Formula	Symmetry	Case	Functional	Remark	Result
AuAg	P4/mmm	-	EAM (force field)	-	G_H 34.50 GPa; modulus of elasticity (Hill average) 95.49 GPa; mixing energy relative to Au and Ag in the Fm-3m structure 1.003 meV per atom
SnIn	C2/m	(010) facet, 8.2 Å film	PBEsol	-	E_surf 0.50 J m-2
AlInHf4C2	P-6m2	Zn-for-In substitution (Zn_{In}), 1 in 4	SevenNet-l3i5 (machine-learned potential)	-	substitution energy E_sub 0.49 eV
AlGaIn2Sb2As2	Pmm2	-	r2SCAN	-	incompressibility 56 GPa
InBi2SbTe6	-	2D form	PBEsol+D3(BJ)	doubtful	EA 4.96 eV
Cd5HgS3TeSe2	Pm	-	PET-OMAD-S+D3(BJ) (machine-learned potential)	-	heat of formation -0.46 eV per atom
Ga2Al3P4As	Cm	(010) surface, 7.8 Å film	r2SCAN	-	ionization potential (IP) 5.79 eV
CoTi	Pm-3m	(110) surface, 8.3 Å film	PBE	doubtful	N(E) within ~0.2 eV of E_F 0.859 states/eV per atom
rutile GeO2	-	(100) facet, 9.0 Å film	LDA	-	EA 6.59 eV
In4TeSeS2	Pm	2D form, 2 layers	r2SCAN+D3(BJ)	-	calculated bandgap 1.32 eV
hexagonal-diamond Ge	P63/mmc	(0001) surface, 10.1 Å film, hydrogen-capped	PBEsol	-	ionization potential (IP) 4.29 eV
W4S3Se5	Pm	neutral S antisite on the W site (S_{W}) (site 2 of 4), 24-atom cell	LDA	-	calculated max. energy gap near E_F 0.306 eV; calculated energy of the lowest unoccupied state relative to the highest occupied state 0.000 eV
SnCuAg2	P2_1/m	(010) facet, 9.1 Å film	r2SCAN	-	mean NN distance 2.699 Å; separation of the film's two opposite outermost atomic planes 7.161 Å; shortest interatomic distance 2.634 Å
ZnSnS2	R3m	2D form, 1 layer	rev-vdW-DF2	-	cleaving energy 0.29 J m-2
Al2PAs	R3m	Pb-for-Al substitution (Pb_{Al}) (next to 1 As and 3 P), under -1.2% of biaxial strain in the (0001) plane ({111} on the underlying cubic axes), 1 in 14	LDA	doubtful	net spin magnetisation per cell 0.159 μ_B; maximum local spin moment 0.017 μ_B
CoCu3Sn4	P-3m1	-	SevenNet-l3i5 (machine-learned potential)	-	atomic volume 18.6 Å³ per atom
AlIn5N6	P3m1	Si-for-In substitution (Si_{In}) (site 1 of 5), 1 in 15	rSCAN	doubtful: it includes the strain energy of another functional's geometry	substitution energy E_sub -2.20 eV
PbInPt5	P4/mmm	neutral Pb vacancy (V_{Pb}), 28-atom cell	PBE	doubtful	N(E) within ~0.4 eV of E_F 0.686 states/eV per atom
PtTiSi2	Pmn2_1	(100) facet, 7.1 Å film	PBE	-	N(E) within ~0.2 eV of E_F 0.617 states/eV per atom
CuPt-ordered Ga2AsSb	R3m	-	r2SCAN+SOC	doubtful: it includes the strain energy of another functional's geometry	heat of formation -0.31 eV per atom
MoTe2	-	2D form	PBE	-	cell length a 3.566 Å; thickness excluding van der Waals radii 3.624 Å
TaHfC2	P4/mmm	(110) facet, 4.6 Å film	BLYP	-	N(E) within ~0.2 eV of E_F 0.283 states/eV per atom
Al4Ag3	I4/mmm	neutral Ag interstitial (Ag_{i}), 35-atom cell	PBEsol	-	largest displacement magnitude among host-lattice atoms 1.206 Å
tetragonal FeTe	P4/nmm	2D form, 2 layers	PBE+D2	-	magnetic moment 1.10 Bohr magnetons per atom